Computed values

Within r²SCAN+rVV10, the reaction Nb-O + HBr → Nb-Br + H-O of one molecule with one Nb-O bond in glassy Nb₂O₅ (before gas exposure, at one 2.09 Å bond chosen for a low TS, where the attacked Nb is 5-fold coordinated by O and the leaving O is 2-fold coordinated by Nb with a bond angle of 127°) (remark: a learned potential made the glass) is found to have a Bader charge on the attacked Nb atom of 2.84 e and a Bader charge on the leaving O atom of -1.09 e. Within r2SCAN meta-GGA, a Si interstitial in N3 Ta4 (I4/mmm) (vacancy-ordered rock-salt structure) is found to have a net Bader charge of silicon of -0.91 e, an atomic magnetic moment of silicon of 0 Bohr magnetons, a relaxation volume of 13.8 Å³, a minimum Si-Ta distance of 2.34 angstrom and a minimum Si-N distance of 3.03 angstrom. a lone Ni adatom on an octahedrally coordinated (1T) SnS₂ monolayer was studied in HSE06//r²SCAN+rVV10 (remark: the same calculation in r2SCAN+rVV10 missed its lab check on barriers; the program warned about an electronic state; may depend on the cell and k-mesh; assumes that the spin changes freely along the path), where its minimum activation energy for surface diffusion by hopping equals 1.169 eV. Within PBEsol ΔSCF on r²SCAN+rVV10 geometries, a C atom (in C4H10N; bonded to 2 H, N and C; one of 2 alike) of reacted Hf(NEt2)4 (split into C12H30HfN3 (on O) and C4H10N (on Mo)) on Mo(110), with half a layer of O in threefold hollows (2×1) (coverage 0.55 per nm²) (remark: not checked against measurements; other products may be lower) is found to have a core-level C 1s binding-energy shift (relative to C bonded to 2 H, N and C in gaseous Hf(NEt2)4, a mean over 8 such atoms, after adding the adsorbate-free surface's work function) of -0.36 eV. The reaction O-H* + O-Mg(OH)* → (O)2Mg* + H2O (condensation; following O-H* + MgCp2 → O-Mg(C5H5)* + CpH and then O-Mg(C5H5)* + H2O → O-Mg(OH)* + CpH; the grafted Mg is bonded to one O and two OH of the surface) on hydroxylated MgO(111), with 13.1 bridging OH per nm² (0.91 nm² supercell) was studied in r²SCAN+rVV10 (remark: not checked against measurements; other bonds change too; the saddle may be that of another motion), where its overall activation energy (maximum energy increase from any state to any later state, including desorption) equals 2.38 eV. gaseous Zr(iPr)(OMe)3 (name: isopropyltrimethoxozirconium) was studied in binary-encounter-Bethe (BEB) theory on G0W0 levels//ωB97X-D3(BJ) (remark: not checked against measurements), where its total EI cross section (70 eV) equals 29.3 Å², its total EI cross section (100 eV) equals 28.7 Å², its total EI cross section (200 eV) equals 23.1 Å², its total EI cross section (500 eV) equals 13.7 Å² and its total EI cross section (1000 eV) equals 8.32 Å². Within RPBE//r²SCAN+rVV10, the ligand transfer F* + SiHCl(CH3)2 → Cl* + SiHF(CH3)2, which hands Cl to a top Al atom (originally bonded to 4 F and 2 O) on AlOF in the amorphous phase (1.39 nm² surface cell) (remark: not checked against measurements; one site of one small amorphous model; the starting site has a lower form) is found to have an energy of the deepest minimum found relative to the separated reactants of -0.64 eV and a ΔEr from the lowest-energy bound state found to the separated products of 0.74 eV. The solute Co on the (111) surface of Cu (Fm-3m) (unreconstructed, with the B step (close-packed, with a triangular microfacet), on the vicinal (332) surface with terraces 11.7 Å wide, one Co per 7.6 Å of step, relative to Co in place of a top-layer Cu atom in the terrace's middle) was studied in LDA on rescaled PBEsol geometries (remark: not checked against measurements), where its site energy of the solute embedded in the step edge in place of one copper atom equals 0.26 eV, its site energy of the solute embedded in the lower terrace in place of a top-layer copper atom at the step foot equals -0.26 eV, its energy of the adatom site at the step, with the extra Cu atom at its bulk chemical potential equals 0.82 eV and its site energy of the solute adsorbed on the terrace, with a bulk reservoir for the extra copper atom equals 1.79 eV. Within DFT (PBEsol), Co (Fm3̄m) (tensile loading in the [100] direction, uniaxial stress state) (remark: past the first instability in PBEsol) is found to have a total magnetization per 1-atom cell under 15% tensile strain of 1.68 Bohr magnetons, a total magnetization per 1-atom cell under 17.5% tensile strain of 1.7 Bohr magnetons, a total magnetization per 1-atom cell under 20% tensile strain of 1.73 Bohr magnetons, a total magnetization per 1-atom cell under 22.5% tensile strain of 1.74 Bohr magnetons, a total magnetization per 1-atom cell under 25% tensile strain of 1.75 Bohr magnetons and a total magnetization per 1-atom cell under 27.5% tensile strain of 1.78 Bohr magnetons. A substitutional Bi impurity at the Ga site in beta-Ga₂O₃ (octahedral Ga position, charge q = 0, defect density 1e20 cm⁻³, isotropic average) was studied in r²SCAN + T-matrix and Boltzmann transport (remark: this method missed its lab check), where its lattice thermal conductivity κL at 300 K in the mass-only approximation for defect scattering equals 15.1 W m-1 K-1 and its lattice thermal conductivity at 300 K with defect scattering from force-constant changes only equals 14.2 W m-1 K-1. An O vacancy holding one H (charge 0; as H on metal; the missing O was bonded to 3 In and 1 Zn; nearest metals Zn at 2.3 Å, In at 2.3 Å, In at 2.3 Å, In at 2.6 Å and In at 3.0 Å) in a-In–Ga–Zn–O with cation ratio In:Ga:Zn = 1:3:6 was studied in LAK on r²SCAN geometries (remark: not checked against measurements; a learned potential made the glass; it may ionize in a larger cell; this form is never the stable one in HSE06), where its square root of the second central moment of the full EPR spectrum due to In, Ga and H hyperfine interactions equals 511.4 mT, its overall ESR hyperfine broadening from In, Ga and H nuclei (standard deviation σ, single dominant nucleus excluded) equals 39.7 mT and its participation ratio (PR) of the spin density as a fraction of a roughly 150-atom cell equals 0.062. Ge on Si's site next to Pt on Si's site in diamond cubic Si (Fd-3m) (net spin 0 μB at charge 0 and 1 μB at charge -1) was studied in HISS (remark: the spin is unsure; the pair isn't bound at some charges; this method missed its lab check), where its (0/−) CTL above the VBM equals 1.08 eV and its (0/−) CTL below the CBM equals 0.34 eV. Mo on Zr's site in monoclinic ZrO2 (P21/c) was studied in DD-RSH-CAM, where its emission linewidth at 300 K for electron capture by the +1 charge state equals 0.76 eV. A Mo interstitial in rhombohedral perovskite LaAlO₃ (each chemical potential set to the energy per atom of the pure element) was studied in rev-vdW-DF2 with HSE06 band edges (remark: a lower state may be missing; not checked against measurements), where its ΔHf (EF = E_VBM + Eg/2) equals 8.84 eV and its favoured charge state with the Fermi energy at the middle of the band gap equals 3 e. Within HSE06 on r²SCAN geometries, an In atom (bonded to 4 O; to 5 O without the defect; 2.03 Å from the defect) at an O vacancy with one H 3.7 Å away (charge -1; as H on metal; the missing O was bonded to 1 In, 1 Ga and 2 Zn; the metals nearest to the vacant site are Zn at 1.6 Å, In at 2.0 Å, In at 2.2 Å, Zn at 2.3 Å and Ga at 3.0 Å) in a-In–Ga–Zn–O with cation ratio In:Ga:Zn = 4:2:3 (remark: such values missed their lab check, which had only other elements; a learned potential made the glass; it may ionize in a larger cell; metals trap two of the electrons, and in HSE06 such forms are almost never as stable as charge +1) is found to have a C_Q(¹¹⁵In) of -81 MHz. Within harmonic transition-state theory on RPBE//rev-vdW-DF2, iodine transfer from cyclo[CH(SiI₃)CHCHCHCH]* to the Ni/Si-terminated NiSi(010) surface (axes b < a < c), giving cyclo[CH(SiI₂)CHCHCHCH]* + I* is found to have a log10 of the forward rate constant in s⁻¹ at 200 °C of 6.1, a log10 of the forward rate constant in s⁻¹ at 300 °C of 7.3, a log10 of the forward rate constant in s⁻¹ at 400 °C of 8.1 and a log10 γ at 300 °C, γ = reaction probability per gas-surface collision of -7.5. the reaction of the SiCN model cluster Si(CH₃)(NH₂)₂-NHSiH₃ with HF₂⁻ and NH₄⁺ in water that breaks the Si–N bond (associative mechanism, 3 additional explicit waters, preformed etchant complex at 1 mol/L) was studied in ωB97M-V/SMD//B3LYP-D4 (remark: this method missed its lab check), where its electronic energy change from the isolated reactants to the product complex equals -121.9 kJ/mol. Within r²SCAN on r²SCAN+rVV10 geometries, the reaction Si-Si + HCl → Si-Cl + H-Si of one molecule with one Si-Si bond in amorphous SiOₓ with x = 1.5 (modelled as Si44O66) (at one 2.3 Å bond picked for a low transition state, with the attacked Si bonded to 2 O and 2 Si, and the leaving Si to 3 O and 1 Si at angles of 107°, 108° and 116° to the bond) (remark: the same calculation in r2SCAN+rVV10 missed its lab check on reaction energies; the glass is a bond-switching model) is found to have a reaction energy relative to the gas-phase molecule and the pristine glass (negative = exothermic) of 0.02 eV. The band of the antisymmetric Hf-Cl stretch of Cl bonded to Hf (one mode per cell) at the reacting site after the step Ge-O-H* + HfCl4 → Ge-O-HfCl3* + HCl (earlier: GeCl4 binds at O-H and loses Cl as HCl, then H2O replaces the grafted group's Cl with OH, releasing HCl (three times)) on α-cristobalite SiO2(101) with 4.9 single silanols per nm² (1.6 nm² cell) was studied in r²SCAN+rVV10 (remark: such values missed their lab check in r2SCAN+rVV10; the product may have lower forms; less sure, as it couples to atoms that were held), where its harmonic normal-mode frequency equals 308 cm-1 and its harmonic frequency of the deuterated isotopologue (D replacing H) equals 304 cm-1. gaseous Cr(C2H4)(CO)5 (name: pentacarbonyl(ethylene)chromium) was studied in ωB97X-D3(BJ), where its ZPVE equals 2.671 eV. Within PBE0-D3(BJ)/SMD//B3LYP-D4, HF₂⁻ attack on a SiF₃-OSi(OH)₃ cluster representing SiO₂ with Si–O bond rupture in aqueous medium (6 additional explicit water molecules, 1 M etchant, associative mechanism) (remark: this method missed its lab check; the change with temperature is unreliable) is found to have a log10 k (Eyring, per bond, k in s⁻¹, 80 °C, 1 M etchant) of 8.3. Bi on Ge's site next to interstitial H in diamond-cubic Ge (Fd-3m) (at the measured lattice, charge 0, C3v symmetry, atom: the defect's H, with 1 Ge as neighbours) was studied in r2SCAN meta-GGA (remark: the cell may be too small), where its on-site force constant along the stiffest axis (all other atoms fixed) equals 12.1 eV/Å², its self-force constant along the middle principal axis with the rest of the lattice frozen equals 2.05 eV/Å², its minimum principal value of the onsite force-constant tensor Φii (all other atoms clamped) equals 2.04 eV/Å² and its harmonic zero-point energy difference (H minus D) equals 60 meV. Within rev-vdW-DF2 on r²SCAN+rVV10 geometries, one F atom on free-standing graphene with a 55-77 Stone-Wales defect (remark: barely checked against measurements) is found to have a BE at the most stable site (vs. gas-phase atom, positive if bound) of 2.82 eV, a deepest-site energy referenced to half the gas-phase F₂ energy, negative if favorable of -1.65 eV and a change in adsorption energy from the pristine sheet to the deepest site, negative if more strongly bound of -0.93 eV. Within r²SCAN+rVV10, a restructured form of adsorbate-free C54-TiSi₂(001) after adsorbing 3.8 Br per nm² (1.57 nm² surface cell) (remark: a rebuilt layer, which a real surface needn't reach; from a provisional projection) is found to have a mean Br-Ti ICOHP for added bromine bonded to 1 Ti of -3.99 eV and a mean ICOBI per Br–Ti bond, added Br with 1 Ti neighbors of 0.84. Within HSE06 on r²SCAN+rVV10 geometries, (Dy, Ta) co-doped TiO₂ in the α-PbO₂ structure (1 Dy and 1 Ta on Ti sites per 16 f.u.) (lowest in energy of the arrangements tried, cell shape and volume relaxed, space group P1) (remark: not checked against measurements; the α-PbO2-type cell's phonons weren't tested; 4f levels left out) is found to have a calculated bandgap of 4.35 eV. Within r2SCAN meta-GGA, a substitutional Nb impurity at the Si site in zincblende Si₀.₅Ge₀.₅ (ordered alloy, ground-state structure in each charge state) (remark: not checked against measurements) is found to have a P_min (q = +1, EF at VBM), lowest principal value of the elastic dipole tensor Pij (P > 0 for expansion) of -9.1 eV, a P2 (principal elastic dipole components ordered P1 ≤ P2 ≤ P3, positive = expansive), q = +1, EF = E_VBM of 6.5 eV and a largest principal value of the elastic dipole tensor in charge state +1 with the Fermi level at the VBM (positive for lattice expansion) of 6.5 eV. Within PBEsol ΔSCF on r²SCAN+rVV10 geometries, a C atom (in a molecule with no bond to the surface; bonded to 3 H and C; one of 3 alike) of intact adsorbed (2,4-dimethylpentadienyl)(ethylcyclopentadienyl)ruthenium on surface-hydroxylated (0001) α-Al₂O₃ (areal density of bridging OH = 15.3 nm⁻²) (surface coverage 0.73 nm⁻²) (remark: its lab check passed, but had no case like this) is found to have a C 1s binding energy (referenced to the vacuum level of the adsorbate-free surface, calibrated to one measured line) of 289.57 eV. Within DFT (PBEsol), non-crystalline Ti₂₄W₃₆N₄₀ (quenched from the melt) (remark: its elements have begun to separate, so it may depend on the cell's size; a learned potential made the glass) is found to have a characteristic distance from Ti to its nearest Ti neighbour of 2.84 angstrom, a characteristic distance from Ti to its nearest W neighbour of 2.79 angstrom, a characteristic distance from Ti to its nearest N neighbour of 1.98 angstrom, a characteristic distance from W to its nearest W neighbour of 2.65 angstrom, a characteristic distance from W to its nearest N neighbour of 2.05 angstrom and a characteristic distance from N to its nearest N neighbour of 2.69 angstrom. the aqueous cleavage of the Ti-N bond of Ti(OH)3-NHTi(OH)3 (a cluster model of the oxidised surface of a nitride of Ti) by HF2⁻ with NH4⁺ (via initial addition of the incoming ligand to the metal, 1 M etchant as a preformed complex, 3 added explicit waters) was studied in r²SCAN-D4/SMD//B3LYP-D4 (remark: this method missed its lab check; rough, as its top isn't a saddle; the metal has fewer neighbors than in many solids, so may react far more easily than its film; the metal may hold too few waters; ωB97M-V's barriers on metals are below measured ones; forms with a further bridge, which can be much lower, were left out), where its Gibbs energy of activation at 25 °C taken as the largest increase from the reactants or any preceding minimum equals 23.2 kJ/mol. Interstitial Li at the Si core of the basal 30° Shockley partial in SiC (P63mc) (4H polytype, Burgers vector 1/3⟨1-100⟩, line along ⟨11-20⟩, glide plane (0001), core structure: glide set, with its core atoms paired along the line, one defect per 12.3 Å of line) was studied in HSE06 on r²SCAN geometries (remark: not checked against measurements), where its stable q (core site, EF − EV = Eg/2) equals 1 e and its most stable charge state in the bulk with the Fermi level at mid-gap equals 1 e. Within HSE06-D3//r²SCAN+rVV10, acetylacetone (enol) adsorbed on GaN(10-10), with one F on each top Ga and one H on each top N (coverage 1.01 per nm², intact) (remark: not checked against measurements) is found to have a ΔE_ads (negative means binding) of -0.87 eV. Within r2SCAN meta-GGA, zinc interstitial near the heterointerface of an amorphous Al₂O₃ film on amorphous InGaZn₄O₇ (5.5 Å into the amorphous Al2O3 from interface 1, bonded to 4 O at charge +2) (remark: one site in one model; shallow levels aren't counted; includes a wider rearrangement of the stack; the defect moves or rebonds away from this site) is found to have a charge state stable throughout the band gap of amorphous InGaZn₄O₇ of 2 e.